Simulation summary

| compound | case | method | remark | decadic logarithm of the reverse reaction rate constant, k in s⁻¹, at 250 °C | log10 of the probability of reaction per gas-surface collision at 250 °C |
|---|---|---|---|---|---|
| pristine TiN(100) | reaction BuCHCH2 → C6H11* + H* (by C-H scission, on the surface's metal atoms; BuCHCH2 = 1-hexene), 1.16 nm² cell, gas at 10 Pa | transition-state theory on rev-vdW-DF2//r²SCAN+rVV10 | this method missed its lab check on sticking probabilities | 5.7 | -10.5 |
| Cu (111), bare | reaction C4H10O3P* + H2 → BuPO3H2 + H* at a full inhibitor layer of butylphosphonic acid (bound by BuPO3H2 → PC4H10O3* + ½ H2; 5.4 per nm²), 1.48 nm² cell, gas at 10 Pa | transition-state theory on optB88-vdW//r²SCAN+rVV10 | r2SCAN+rVV10 missed its lab check on layers' densities and losses; the saddle may be that of another motion; the top comes before the co-reactant splits | 2.1 | -12.7 |